First-principles data

r2SCAN run on LaScCu2O4 (#164) (remark: doubtful) finished: harmonic average of the effective mass of holes over crystal directions = 1.390 m_e
TPSS run on Ta3Cr3C2N4 (P3m1) (remark: doubtful: it includes the strain energy of another functional's geometry) finished: formation energy from the elements = -0.51 eV atom⁻¹
PBEsol+DMFT run on TiCo4Ge3 (#139), (001) plane strained biaxially by +2.4%, remaining dimensions unchanged finished: maximum long-time d-shell magnetic moment in the paramagnetic phase = 0.412 Bohr magnetons, maximum instantaneous local moment of a d shell = 1.581 Bohr magnetons, m*/m_band = 1.708
GFN1-xTB (tight binding) run on In4Al2P5As (P3m1), +0.8% biaxial strain in the (0001) plane finished: mean atomic volume = 24.9 Å³/atom